DFT results

Within GGA-PBEsol, a free-standing 2D crystal of SiP$_2$ is found to have an electron affinity (EA) of 4.20 eV. Within PET-OMAD-S (machine-learned potential), ordered TiAgCuAl$_{0.75}$Ga$_{0.25}$ [P$\bar{4}$3m] is found to have a bulk modulus B of 126 GPa. Within r2SCAN+D3(BJ)-ATM, a neutral vacant Te site (site 3 of 3) in Hf$_2$TiSe$_3$Te$_3$ [P3m1] (36-atom cell, μ$_i$ = μ$_i$(pure element)) is found to have an energy of formation of 2.72 eV. Within TASK, the (100) surface of Fe2PdNi2 [P4/mbm] (13.5 Å film) is found to have an electronic density of states near the Fermi level (within about 0.2 eV) of 0.485 states/eV per atom, an electron spin polarization in an energy window around E$_F$ of -52.18 % and a maximum local spin moment of 3.371 Bohr magnetons. V2MoWPd8 [I4/mmm] was studied in GGA-PBEsol, where its formation energy from the elements equals -0.19 eV atom⁻¹. A neutral Ag vacancy (12-fold site) in Mg5HfAg4 [P4/mmm] (40-atom cell) was studied in GGA-PBEsol, where its electronic density of states near the Fermi level (within about 0.4 eV) equals 0.467 states/eV per atom. The (11$\bar{2}$0) surface of HgAs$_2$ [P$\bar{3}$m1] (11.1 Å thick film) was studied in vdW-DF3-opt2 (remark: doubtful: it includes the strain energy of another functional's geometry), where its E$_{surf}$ equals 0.40 J/m². The (11$\bar{2}$0) surface of SrFeO$_6$I [P312] (7.8 Å thick film) was studied in PET-OMat-S (machine-learned potential) (remark: not the ground state), where its E$_{surf}$ equals 1.13 J/m². Within GGA-PBEsol, ScCoNiGe$_2$ [I$\bar{4}$m2] is found to have an electronic density of states near the Fermi level (within about 0.4 eV) of 0.701 states/eV per atom, an electron spin polarization in an energy window around E$_F$ of 5.49 % and a maximum local spin moment of 0.584 Bohr magnetons. Ag on the Ni site in SrNi$_2$Ge [P6$_3$/mmc] (substitution level 1/16) was studied in r2SCAN+rVV10, where its substitutional energy equals 0.74 eV. Within HSE06+D3(BJ), a sheet of WMoS3Se [Cm] (1 layer) (remark: doubtful) is found to have an electron affinity (EA) of 4.18 eV. Cd substituting for Au (next to 3 In and 6 Lu) in LuAuIn [P31m] (1 in 9) was studied in HSE06 (remark: doubtful: it includes the strain energy of another functional's geometry), where its substitutional energy equals 1.31 eV. A neutral vacant Te site (site 1 of 4) in SnGe$_6$Se$_3$Te$_4$ [Cm] (42-atom cell, μ$_i$ = μ$_i$(pure element)) was studied in rVV10, where its energy of formation equals 2.32 eV. La2NiCuGe2 [P-6m2] was studied in GGA-PBEsol, where its calculated bandgap energy equals 0.00 eV. Within B1WC, W on the vanadium site in KVCl$_6$ [F$\bar{4}$3m] (substitution level 1/4) (remark: doubtful) is found to have a calculated largest energy gap near the Fermi level of 0.569 eV. Within MACE-MPA-0 (machine-learned potential), the (10$\bar{1}$0) surface of SrPt$_2$CuSi$_2$ [P$\bar{3}$m1] (14.4 Å thick film) is found to have an E$_{surf}$ of 1.31 J/m². Neutral interstitial Sn in Pb$_2$CdSn$_3$S$_6$ [P$\bar{1}$] (36-site supercell) was studied in GGA-PBEsol, where its maximum host-atom displacement Δr$_{max}$ equals 0.960 Å. Within r²SCAN, the (10$\bar{1}$0) surface of Mg$_3$RhPt$_2$ [P$\bar{3}$m1] (7.6 Å thick film) is found to have an E$_{surf}$ of 1.87 J/m². Within PET-OMAD-S (machine-learned potential), RuIr$_4$ [R$\bar{3}$m] (remark: without LO-TO splitting) is found to have a highest optical phonon frequency at Γ of 223 cm^-1. Within SCAN+rVV10, Si on the C site in Hf$_3$NbCN$_2$ [I4mm] (substitution level 1/5) (remark: doubtful: it includes the strain energy of another functional's geometry) is found to have a substitutional energy of 4.28 eV. Within r2SCAN+rVV10, Pt on the Ag site in 2H delafossite AgAlO$_2$ (substitution level 1/8) (remark: doubtful) is found to have a total spin magnetic moment of the cell of 0.245 Bohr magnetons and a maximum local spin moment of 0.101 Bohr magnetons. The (101) surface of Hf2Ni [I4/mcm] (10.0 Å film) was studied in HSE06 (remark: doubtful: it includes the strain energy of another functional's geometry), where its E$_{surf}$ equals 1.98 J/m². Within AM05, the (010) surface of TiGeN$_2$O [Cc] (6.0 Å thick film) is found to have an electron affinity (EA) of 3.15 eV. The (10$\bar{1}$0) surface of KSrSb [P6$_3$/mmc] (15.0 Å thick film) was studied in PET-OMat-S (machine-learned potential), where its E$_{surf}$ equals 0.74 J/m².